Computed values

| crystal | symmetry | case | method | net spin moment of the cell [μB] | largest spin moment on one atom [μB] |
|---|---|---|---|---|---|
| Ag2Ga2S3Te | C2 | lead at the gallium position, 1/8 substitution | DFT-r2SCAN | 1 | 0.155 |
| SiO2 | P212121 | magnesium at the silicon position (site 2 of 2), 1/16 substitution | DFT-r2SCAN | 2 | 0.364 |